First-principles data

1. tantalum vanadium carbide TaV3C (Pnma): r²SCAN cell volume per atom 12.1 Å³ per atom
2. Hf-Zr-W compound HfZrW4 (F-43m): r²SCAN shear modulus G 97 GPa, Young's modulus 255 GPa
3. Ti8GaC4 (I4/m), temperature: 1000, phases: crystal: r²SCAN crystal volume V at T = 1000 K from ab initio MD 13.65 Å³ per atom
4. Tm-Ni-Ga compound Tm4Ni3Ga (Pmm2), (001) facet: r²SCAN non-dissociative NH3 adsorption energy with the r2SCAN functional -0.85 eV
5. Zr6RuO (Pmc21): r²SCAN D_calc 6.99 g/cm³, formation energy ΔE_cp relative to the most competing phases 90 meV/atom, cohesive energy per atom 6.26 eV/atom, density of states at the Fermi level 0.81 per eV per atom
6. barium gold scandium oxide Ba2AuScO4 (P4/mmm): G0W0 with spin-orbit coupling calculated bandgap energy 3.33 eV
7. N8O16TaSb7F48 (Immm): optB86b-vdW magnetic moment 0.00 μ_B/atom
8. aluminum sulfide Al2S3 (Cc): HSE06 calculated bandgap energy 3.54 eV [observed: Al2S3 (α, P61): band gap 4.1 eV (300 K)]
9. thulium platinum silicide TmPt3Si2 (C2/m), (100) facet: r²SCAN specific surface energy 1.55 J m⁻²
10. Co2SbO6 (P-31m), (11-22) facet: r²SCAN+rVV10 specific surface energy 1.65 J m⁻²
11. titanium copper oxide Ti4Cu2O (Fd-3m): r²SCAN (remark: the magnetic order is undecided) maximum local magnetic moment 0.38 μB, magnetisation μ_0M 0.28 T, absolute value of the spin polarization at E_F 23 %, energy of the lowest non-ferromagnetic order relative to the ferromagnetic state 3 meV per magnetic atom
12. hafnium zirconium oxide HfZrO4 (P21/c), neutral oxygen vacancy, O-rich regime: r²SCAN formation enthalpy 6.49 eV
13. Ca-Ag-Ga compound Ca2AgGa7 (P-4m2), (110) facet: r²SCAN specific surface energy 0.87 J m⁻²
14. Ti-Ni-Zn compound Ti3Ni2Zn3 (P-62m): r²SCAN cell volume per atom 14.3 Å³ per atom
15. calcium tin oxide CaSn2O5 (Cmcm): G₀W₀@r²SCAN (with r²SCAN's spin-orbit coupling added) calculated lowest direct G₀W₀ quasiparticle gap including SOC 3.99 eV, smallest vertical gap minus band gap by single-shot GW including spin-orbit effects 0.07 eV
16. antiperovskite Mg3AsN: r²SCAN+rVV10 bulk modulus 97 GPa
17. tin germanide Sn3Ge (P-4m2), (101) facet: r²SCAN+rVV10 specific surface energy 0.81 J m⁻²
18. gallium tantalum oxide GaTaO4 (C2/m): HSE06 calculated minimum direct energy gap 6.15 eV, D_calc 7.01 g/cm³, formation energy ΔE_cp relative to the most competing phases -12 meV/atom
19. Ca7PbZr8B16O48 (R-3): PBE0, of the electrons alone, at long wavelengths index of refraction 1.788, n_max − n_min 0.119
20. Sc-Rh-Al compound ScRhAl5 (P4/mmm): MS2 calculated bandgap energy 0.00 eV
21. NiAg7Sb8S8 (P1): HSE06 calculated bandgap energy 0.68 eV
22. L12 Al3Hf (Pm-3m), fluorine in an interstitial position: r²SCAN binding energy of a single interstitial F atom 1.88 eV, change in cell volume induced by one extra fluorine atom 11.9 Å3, ΔM_tot of the cell on adding one F atom 0.00 μB
23. yttrium copper silicide YCuSi2 (Cmcm): r²SCAN D_calc 5.15 g/cm³, formation energy ΔE_cp relative to the most competing phases 38 meV/atom, cohesive energy per atom 4.96 eV/atom, density of states at the Fermi level 0.20 per eV per atom
24. Ti2CN (R-3m): r²SCAN D_calc 5.15 g/cm³, formation energy ΔE_cp relative to the most competing phases 25 meV/atom, cohesive energy per atom 6.92 eV/atom, density of states at the Fermi level 0.33 per eV per atom
25. Co2FePb (Fm-3m): r²SCAN cell volume per atom 14.0 Å³ per atom
26. niobium sulfide Nb2S (C2/m): r²SCAN cell volume per atom 17.7 Å³ per atom
27. Sc2Zr3Ge4 (P21/c), (001) surface: GGA-PBEsol work function 3.67 eV
28. Fe-Co-Al compound FeCo4Al (C2/m): r²SCAN current spin polarization (I_maj − I_min)/(I_maj + I_min) 76 %, min. plasma freq. over all directions 5.40 eV, maximum plasma frequency over all directions 6.05 eV, bulk resistivity times mean free path, ρ_0λ 9.7 10⁻¹⁶ Ω m², minimum ρλ over the transport axes 8.3 10⁻¹⁶ Ω m², (ρλ)_max (worst axis) 13.2 10⁻¹⁶ Ω m²
29. strontium aluminum oxide Sr3Al2O6 (R3c): HSE06 calculated minimum direct energy gap 5.15 eV [observed: Sr3Al2O6 (Pa-3): band gap 6.3 eV]
30. Ba8ScZr7O24 (Pm-3m): r²SCAN0 maximum local magnetic moment 0.11 μB, magnetisation μ_0M 0.02 T
31. LaMn2Si2 (I4/mmm), (103) surface, no spin: r²SCAN work function 4.03 eV
32. MgGa2SnAs4 (I-42m): r²SCAN shear modulus G 33 GPa, Young's modulus 85 GPa